Computed values

When cubic CuPt7 in Fm-3m is calculated with r2SCAN+SOC, the formation energy is -0.1 eV/atom.

We ran DFT-PBEsol on monoclinic Al2In2As3Sb in Pm and found that its formation energy is -0.2 eV/atom.

When hexagonal MnHfB in P-62m is calculated with DFT-PBE (remark: doubtful: it includes the strain energy of another functional's geometry), the formation energy is -0.5 eV/atom.

When TiPtSe4 in C2/m is calculated with DFT (LDA), the formation energy is -0.7 eV/atom.

We ran DFT (r2SCAN) on B20 RuGe in P213 and found that its formation energy is -0.3 eV/atom.

We ran DFT-PBEsol on tetragonal ZnHgMg2Se4 in P4mm and found that its formation energy is -0.7 eV/atom.

We ran DFT-PBE on tetragonal RuTiCa2O6 in I4/m and found that its formation energy is -2.5 eV/atom.

We ran PBE+D3(BJ) on rhombohedral Ga4Se3S in R3m and found that its formation energy is -0.6 eV/atom.

We ran DFT (LDA) on orthorhombic W3NbC2N2 in Pmm2 (remark: doubtful: it includes the strain energy of another functional's geometry) and found that its formation energy is -0.7 eV/atom.

We ran DFT (LDA) on rhombohedral SnSi4C5 in R3m (remark: doubtful: it includes the strain energy of another functional's geometry) and found that its formation energy is 0.1 eV/atom.

When Sn4S5Se3 in Pm (Pm order with 46% unlike pairs) is calculated with r2SCAN+D3(BJ), the formation energy is -0.5 eV/atom.

When monoclinic zirconia (ZrO2) in C2/m is calculated with MACE-MPA-0 (machine-learned potential), the formation energy is -3.5 eV/atom. When ZrO2 (phase not stated) is measured, the formation enthalpy is -1080 kJ/mol (298 K).